Computed values

DFT (LDA) run on Au1 Cu2 Pd1 Pt1 (Cm, #8) finished: N(E) within ~0.2 eV of EF = 0.459 states/eV per atom
vdW-DF3-opt1 run on Ge6 Ta1 V2 (C222, #21), keeping the TaNb2Ge6 lattice finished: N(E) within ~0.2 eV of EF = 0.550 states/eV per atom
HSE12s run on Ag7 Sn1 (Fm-3m, #225), (111)-plane biaxial strain: +1.5% finished: N(E) within ~0.2 eV of EF = 0.272 states/eV per atom, energy relative to the unstrained structure = 3.321 meV per atom, mean in-plane stress σ∥ (positive = tensile) = 1.852 GPa
DFT (r2SCAN) run on B1 Ga2 In2 Sb5 (I-4m2, #119) finished: N(E) within ~0.2 eV of EF = 0.050 states/eV per atom
HSE12 run on ordered Y2In0.5Al0.5 (P-6m2, #187) finished: N(E) within ~0.2 eV of EF = 0.892 states/eV per atom, G_VRH = 25.77 GPa, E_Hill = 67.41 GPa, elastic modulus C11 = 90.17 GPa, elastic modulus C12 = 66.46 GPa, elastic modulus C13 = 26.66 GPa
DFT-PBEsol run on ZrSi2-type hafnium digermanide, (010)-plane biaxial strain: -3% finished: N(E) within ~0.2 eV of EF = 0.299 states/eV per atom, energy relative to the unstrained structure = 25.39 meV per atom, mean in-plane stress σ∥ (positive = tensile) = -8.244 GPa
DFT-PBEsol run on In1 Sb1 Sn1 (P3m1, #156) finished: N(E) within ~0.2 eV of EF = 0.379 states/eV per atom, average Fermi velocity = 9.689 10⁵ m/s, G_VRH = 23.56 GPa, E_Hill = 59.62 GPa, elastic modulus C11 = 76.08 GPa, elastic modulus C12 = 16.47 GPa
OFR2 run on Al3 Mo1 (P4/mmm, #123) (remark: doubtful) finished: N(E) within ~0.2 eV of EF = 0.542 states/eV per atom, average Fermi velocity = 5.201 10⁵ m/s
DFT (LDA) run on Ge1 V5 (Cmmm, #65) finished: N(E) within ~0.2 eV of EF = 0.909 states/eV per atom
DFT-PBEsol run on C1 Cr1 Fe2 Sn1 (P4/mmm, #123), [001] axis strained by +3%, remaining dimensions unchanged finished: N(E) within ~0.2 eV of EF = 0.933 states/eV per atom, spin polarization near the Fermi level = -10.75 %, largest atomic spin magnetic moment = 1.102 μB, energy relative to the unstrained structure = 14.02 meV per atom, uniaxial stress (tension positive) = 12.36 GPa
hybrid DFT (HSE06) run on Ba1 Ca3 Pd1 (Pm-3m, #221) (remark: doubtful) finished: N(E) within ~0.2 eV of EF = 0.633 states/eV per atom
hybrid DFT (HSE06) run on Au2CuSbSe4 (I-42m), at 0.5 GPa finished: N(E) within ~0.2 eV of EF = 0.045 states/eV per atom
DFT (r2SCAN) run on Ag3 In1 Sr2 (Cm, #8), keeping the Ba2Ag3In lattice finished: N(E) within ~0.2 eV of EF = 0.561 states/eV per atom, direction-averaged ωp = 3.107 eV, direction-averaged ρλ = 23.43 10⁻¹⁶ Ω m²
BEEF-vdW run on Au1 La1 Pd2 (R-3m, #166) finished: N(E) within ~0.2 eV of EF = 0.420 states/eV per atom, average Fermi velocity = 6.055 10⁵ m/s
DFT (r2SCAN) run on Ag8 Pd1 (I4/mmm, #139) finished: N(E) within ~0.2 eV of EF = 0.246 states/eV per atom
DFT-PBEsol run on As1 Au5 Y1 (P4/mmm, #123) finished: N(E) within ~0.2 eV of EF = 0.427 states/eV per atom, G_VRH = 13.99 GPa, E_Hill = 40.33 GPa, elastic modulus C11 = 128.2 GPa, elastic modulus C12 = 109.7 GPa, elastic modulus C13 = 106.6 GPa
DFT (r2SCAN) run on HfPt2Au (I4/mmm), +1% biaxial strain in the (001) plane finished: N(E) within ~0.2 eV of EF = 0.273 states/eV per atom, average Fermi velocity = 7.194 10⁵ m/s, energy relative to the unstrained structure = 2.795 meV per atom, mean in-plane stress σ∥ (positive = tensile) = 2.733 GPa
r2SCAN-L run on RuIrGe2 (P4/mmm) finished: N(E) within ~0.2 eV of EF = 0.700 states/eV per atom, average Fermi velocity = 3.793 10⁵ m/s
optPBE-vdW run on Ca3Cu2 (P-3m1) finished: N(E) within ~0.2 eV of EF = 0.864 states/eV per atom
DFT (LDA) run on Au1 Sn1 Y1 (P6_3mc, #186) finished: N(E) within ~0.2 eV of EF = 0.185 states/eV per atom
DFT (r2SCAN) run on Ge1 Pd1 Zr2 (P4/mmm, #123) finished: N(E) within ~0.2 eV of EF = 0.821 states/eV per atom, average Fermi velocity = 3.832 10⁵ m/s, direction-averaged ωp = 4.822 eV, ħω_p,ab = 5.341 eV, Drude ħω_p (c-axis component) = 3.566 eV, direction-averaged ρλ = 10.07 10⁻¹⁶ Ω m²
DFT-PBEsol run on Cd1 Cu2 Pb1 S1 Te3 (Cm, #8), keeping the Cu2CdGeSTe3 lattice finished: N(E) within ~0.2 eV of EF = 0.160 states/eV per atom
BLYP run on Ba1 C2 Fe2 (I4/mmm, #139) finished: N(E) within ~0.2 eV of EF = 0.680 states/eV per atom
hybrid DFT (HSE06) run on TaW3Ag2 (Cmmm) finished: N(E) within ~0.2 eV of EF = 0.502 states/eV per atom